Calculated properties

formula; theory; remark; log10 of the backward rate constant in s⁻¹ (300 °C, per site at unit coverages)
reaction Co(EtCp)* + O* → Co(cyclo[C(CHCH3)CHCHCHCH])* + OH* on Co(0001); harmonic transition-state theory on r2SCAN+rVV10//rev-vdW-DF2; "the same calculation in rev-vdW-DF2 missed its lab check on barriers; an adsorbate's ring lies on the surface, and has nearly left its metal"; 8.4